Computed values

We ran r²SCAN on Be4Sb2Te3 (space group P-4m2) and found that its compression modulus is 54 GPa. We ran GGA-PBEsol on L21 LaAg2In and found that its compression modulus is 78 GPa.